Crystal; Symmetry; Theory; Calculated band-gap energy [eV]; experiment
Ga2Na2GeS6; Fdd2, no. 43; HSE; 3.86; band gap = 3.1 eV (orthorhombic)
C12H14Cl4CuF2N2; P21/c, no. 14; HSE; 2.77; -
TiSc3Na3S8; R-3m, no. 166; r²SCAN; 1.28; -
GdLaPI2; P3m1, no. 156; HSE; 0.00; -
HfTh2Ca3P6; C2/m, no. 12; HSE; 0.49; -
Ac2Zr2O7; Fd-3m; r²SCAN; 4.75; -
Na2H2Se; C2/c, no. 15; HSE; 4.20; -
CoCuTlCl4; I-4, no. 82; HSE; 2.91; -
GaAcLa2N4; Cmcm, no. 63; HSE; 1.23; -
TiSrCsF6; Imma, no. 74; r²SCAN+U; 2.00; -
Sn3Ru4Zr; I4/mmm, no. 139; HSE; 0.00; -
PbK6O5; I4mm, no. 107; HSE; 2.78; -
C4H12Cl2PdS2; P21/c; HSE; 3.59; -
SrY2PdO6; P21/c; HSE; 3.41; -
AuAmBr6; C2/m; HSE; 1.21; -
Zn3RhY4; P4/mmm, no. 123; r²SCAN; 0.00; -